Simulation summary

## GaAlInN3 (P3m1), neutral Ga vacancy, 24-atom cell
PBEsol results
remark: doubtful: the moment doesn't fit the electron count, so bands are partly filled on this k-mesh
net spin moment of the cell: 1.476 μB
largest spin moment on one atom: 0.142 μB

## orthorhombic Ti2HgSn (Pmmm), (110) surface, 9.7 Å thick film
revPBE results
remark: doubtful: it includes the strain energy of another functional's geometry
surface energy: 0.84 J/m2

## rhombohedral BaHgO2 (R-3m), (11-20) surface, 4.2 Å thick film
PBE results
ionization potential: 4.61 eV

## rhombohedral BaPbSSe (R3m), (11-20) surface, 4.5 Å thick film
WC results
ionization potential: 4.11 eV

## orthorhombic Ga2AlAsSb2 (Imm2), neutral Ga vacancy (V_Ga) (next to 2 As and 2 Sb), supercell size: 30 atoms, reference: pure elements
PBEsol results
formation energy: 2.31 eV

## rhombohedral IrPt (R-3m)
optB88-vdW results
density of states within about 0.4 eV of the Fermi level: 1.258 states/eV per atom

## monoclinic In3Ga3TeSe5 (Pm)
SevenNet-l3i5 (machine-learned potential) results
bulk modulus: 40 GPa

## Sc4AlInN6 (Cmmm)
r²SCAN0 results
calculated band gap: 2.56 eV